Calculated properties

| Compound | Symmetry | Theory | Result |
|---|---|---|---|
| orthorhombic YSc3Pd2 | Pmc21, no. 26 | DFT-r2SCAN | electrons per atom (filled shells, Y 4d) 2.1; band centre from the Fermi level (filled shells, Y 4d) -1.67 eV; electrons per atom (filled shells, Sc 3d) 1.8; band centre from the Fermi level (filled shells, Sc 3d) -1.47 eV; electrons per atom (filled shells, Pd 4d) 9.2; band centre from the Fermi level (filled shells, Pd 4d) -3.65 eV |
| cubic MnInF3 | Pm-3m, no. 221 | r2SCAN+U | electrons per atom (filled shells, Mn 3d) 5.1; band centre from the valence band top (filled shells, Mn 3d) -1.50 eV; electrons per atom (filled shells, In 5s) 1.9; band centre from the valence band top (filled shells, In 5s) -1.41 eV; electrons per atom (filled shells, In 5p) 0.5; band centre from the valence band top (filled shells, In 5p) -4.07 eV |
| Ba2PbCeO6 | R-3 | DFT-r2SCAN | electrons per atom (filled shells, Ba 5p) 5.9; band centre from the valence band top (filled shells, Ba 5p) -10.73 eV; electrons per atom (filled shells, Pb 6s) 1.0; band centre from the valence band top (filled shells, Pb 6s) -6.41 eV; electrons per atom (filled shells, Pb 6p) 0.9; band centre from the valence band top (filled shells, Pb 6p) -2.97 eV |
| Ba2HfO4 | Pbam | DFT-r2SCAN | electrons per atom (filled shells, Ba 5p) 5.9; band centre from the valence band top (filled shells, Ba 5p) -10.56 eV; electrons per atom (filled shells, Hf 5d) 1.7; band centre from the valence band top (filled shells, Hf 5d) -2.34 eV; electrons per atom (filled shells, O 2p) 5.2; band centre from the valence band top (filled shells, O 2p) -1.43 eV |
| tetragonal Sc3ZrPt4 | I4/mmm, no. 139 | DFT-r2SCAN | electrons per atom (filled shells, Sc 3d) 1.8; band centre from the Fermi level (filled shells, Sc 3d) -3.08 eV; electrons per atom (filled shells, Zr 4d) 3.0; band centre from the Fermi level (filled shells, Zr 4d) -3.32 eV; electrons per atom (filled shells, Pt 5d) 9.0; band centre from the Fermi level (filled shells, Pt 5d) -3.91 eV |
| orthorhombic La2Mg4PdAg | Amm2, no. 38 | DFT-r2SCAN | electrons per atom (filled shells, La 5d) 2.7; band centre from the Fermi level (filled shells, La 5d) -1.64 eV; electrons per atom (filled shells, La 4f) 0.1; band centre from the Fermi level (filled shells, La 4f) -1.34 eV; electrons per atom (filled shells, Pd 4d) 9.5; band centre from the Fermi level (filled shells, Pd 4d) -3.32 eV |
| rhombohedral Cu2AuSn4 | R-3m, no. 166 | DFT-r2SCAN | electrons per atom (filled shells, Sn 5p) 2.7; band centre from the Fermi level (filled shells, Sn 5p) -3.56 eV |
| orthorhombic TiV4Al | Cmmm, no. 65 | DFT-r2SCAN | electrons per atom (filled shells, Ti 3d) 2.9; band centre from the Fermi level (filled shells, Ti 3d) -1.49 eV; electrons per atom (filled shells, V 3d) 3.9; band centre from the Fermi level (filled shells, V 3d) -1.66 eV; electrons per atom (filled shells, Al 3p) 2.7; band centre from the Fermi level (filled shells, Al 3p) -2.69 eV |